Computed values

With r²SCAN+rVV10, we obtain for HfCe2Rb2S6 [C2/m, no. 12] a hole effective mass along the b axis of 26 m_e and a hole effective mass along a of 33 m_e.
Calculations on C3H8ClNO2 [P2_1/c, no. 14] with r²SCAN+rVV10 yield a hole effective mass along the b axis of 2.3 m_e and an effective hole mass along the crystallographic c axis of 3.4 m_e.
Calculations on Ag5DyF8 [I-4, no. 82] with r2SCAN meta-GGA yield an ab-plane hole mass of 4.2 m_e.
Calculations on Mg2AsO4F [Cc, no. 9] with r2SCAN meta-GGA yield a hole effective mass m_h* at 17° from the (100) normal of 44 m_e and a hole mass transverse to that direction of 8.3 m_e.
With r²SCAN+U+rVV10, we obtain for VPb2CsBr8 [P-1, no. 2] an effective mass of holes at 6° to the b-axis of 2.2 m_e, a m* of holes at 7° from the normal to (001) of 6.9 m_e and a hole effective mass m_h* at 2° from the (100) normal of 20 m_e.
Calculations on calcite-type indium borate [R-3c, no. 167] with r2SCAN meta-GGA yield an ab-plane hole mass of 1.4 m_e and an effective hole mass along the crystallographic c axis of 4.0 m_e.
Calculations on BiGdO4 [P2_1/c, no. 14] with r2SCAN meta-GGA yield a hole effective mass along the b axis of 2.7 m_e, a m_h* at 17° from [101] of 6.7 m_e and a m_h* at 17° from [10−1] of 30 m_e.
With r2SCAN meta-GGA, we obtain for Sn3SrO4 [P-62c, no. 190] an ab-plane hole mass of 1.7 m_e and an effective hole mass along the crystallographic c axis of 0.90 m_e.
With r²SCAN+rVV10, we obtain for PaI4F [I4/m] an ab-plane hole mass of 2.5 m_e and an effective hole mass along the crystallographic c axis of 7.6 m_e.
With r2SCAN meta-GGA, we obtain for Be2CdRbF8 [C2/m, no. 12] a hole effective mass along the b axis of 1.3 m_e and a hole effective mass perpendicular to the ab plane of 7.2 m_e.
Calculations on Tl2C2O4 [P21/c] with r2SCAN meta-GGA yield a m_h* at 16° from [10−1] of 1.1 m_e, a m_h* at 16° from [101] of 2.1 m_e and a hole effective mass along the b axis of 3.4 m_e.
Calculations on Al2SiTe6 [C2/c, no. 15] with r²SCAN+rVV10 yield a m_h* at 16° from [101] of 0.69 m_e, a m_h* at 13° from [10−1] of 2.4 m_e and a hole effective mass along the b axis of 3.7 m_e.
With r²SCAN+rVV10, we obtain for MgH2F14As2 [P-1, no. 2] a m_h* at 20° from [1−1−1] of 38 m_e.
Calculations on BaRuF6 [P-1] with r2SCAN meta-GGA yield a m* of holes at 14° from the normal to (001) of 15 m_e and an effective mass of holes at 4° to the b-axis of 28 m_e.
Calculations on CaNb2S4 [Pbcm] with r2SCAN meta-GGA yield a hole effective mass along the b axis of 0.45 m_e, a hole effective mass along a of 0.71 m_e and an effective hole mass along the crystallographic c axis of 0.74 m_e.
With r²SCAN+rVV10, we obtain for Rb3AcU2Te6 [C2/m] a hole effective mass along a of 6.2 m_e and a hole effective mass along the b axis of 6.4 m_e.
Calculations on MgNaP [P4/nmm, no. 129] with r2SCAN meta-GGA yield an ab-plane hole mass of 0.59 m_e and an effective hole mass along the crystallographic c axis of 3.4 m_e.
With r2SCAN meta-GGA, we obtain for PbBa2O3 [P-1, no. 2] a m_h* at 27° from [111] of 1.4 m_e, a m_h* at 6° from [01−1] of 3.0 m_e and a m_h* at 14° from [1−1−1] of 13 m_e.
Calculations on C8H5NO5 [P2_1/c, no. 14] with r²SCAN+rVV10 yield an effective hole mass along the crystallographic c axis of 3.1 m_e and a hole effective mass along the b axis of 24 m_e.
With r²SCAN+rVV10, we obtain for TeSe2 [P1, no. 1] a m_h* at 19° from [011] of 0.14 m_e, a m_h* at 12° from [1−11] of 0.57 m_e and a hole band mass in a direction inclined at 13° to [100] of 0.94 m_e.
Calculations on UNd3O6Cl3 [P6_3/m, no. 176] with r2SCAN meta-GGA yield an ab-plane hole mass of 1.4 m_e and an effective hole mass along the crystallographic c axis of 1.2 m_e.
Calculations on stillwellite-type strontium boroarsenate with r2SCAN meta-GGA yield an effective hole mass along the crystallographic c axis of 0.57 m_e.
With r2SCAN meta-GGA, we obtain for AgYO2 [P6_3/mmc, no. 194] an ab-plane hole mass of 2.2 m_e and an effective hole mass along the crystallographic c axis of 6.1 m_e.
With r²SCAN+rVV10, we obtain for RbHCl [P2_1/c, no. 14] a hole effective mass along the b axis of 3.2 m_e, a valence-band hole effective mass at an angle of 3° to c of 3.5 m_e and a hole effective mass m_h* at 3° from the (100) normal of 21 m_e.
With r2SCAN meta-GGA, we obtain for LuAlO3 (LuAP) [I4/mcm, no. 140] an ab-plane hole mass of 3.2 m_e and an effective hole mass along the crystallographic c axis of 3.0 m_e.
Calculations on Cs2LiNbS4 [P-1] with r²SCAN+rVV10 yield an effective mass of holes at 8° to the b-axis of 1.1 m_e, a hole effective mass m_h* at 8° from the (100) normal of 1.4 m_e and a m* of holes at 2° from the normal to (001) of 18 m_e.
With r²SCAN+U+rVV10, we obtain for TiTlNa2Cl6 [P1, no. 1] a hole effective mass m_h* at 18° from the (100) normal of 2.0 m_e, a m_h* at 12° from [1−1−1] of 3.3 m_e and a m_h* at 19° from [01−1] of 13 m_e.
Calculations on NiC2N2H4S4 [P21/c] with r²SCAN+rVV10 yield a hole band mass in a direction inclined at 12° to [100] of 33 m_e.
Calculations on NbBaO2N [P4/mmm, no. 123] with r2SCAN meta-GGA yield an ab-plane hole mass of 0.92 m_e and an effective hole mass along the crystallographic c axis of 0.15 m_e.
Calculations on K2B12F12 (potassium dodecafluoro-closo-dodecaborate) [C2/c, no. 15] with r2SCAN meta-GGA yield a hole effective mass along the b axis of 39 m_e.
With r2SCAN meta-GGA, we obtain for YBi2O4I [P4/mmm] an ab-plane hole mass of 0.51 m_e.
With r2SCAN meta-GGA, we obtain for ZnCdS2 [Pna2_1, no. 33] a hole effective mass along a of 1.0 m_e, a hole effective mass along the b axis of 1.1 m_e and an effective hole mass along the crystallographic c axis of 1.5 m_e.